Calculated properties

Within r2SCAN, HfTiN$_2$ in R$\bar{3}$m is found to have a surface formation energy of the most favourable termination of the easiest face at the N-rich extreme of 1.56 J/m^2 and a work function Φ for the most stable facet and termination at the N-rich limit of 2.35 eV.